Computed values

1. rhombohedral AlScSb2 (11-20) [R3m, No. 160], 6.7 Å thick: HSE06 hybrid DFT (remark: doubtful: the cell's symmetry or starting geometry may have kept it from a lower structure) computed band gap 0.88 eV
2. monoclinic ordered Ge0.2Si0.8 (100) [C2/m, No. 12], 16.9 Å slab, dangling bonds saturated with H: HSE06@PBE computed band gap 1.50 eV [expt.: Ge0.2Si0.8 (alloy, amorphous): optical gap 1.62 eV (film, hydrogenated (a-Si1-xGex:H), glow discharge)]